Q: What does GGA-PBEsol give for Ba$_2$P (I4/mmm, #139) (on the lattice of Ba2As)?
A: The DOS within ~0.2 eV of E$_F$ is 0.612 states/eV per atom.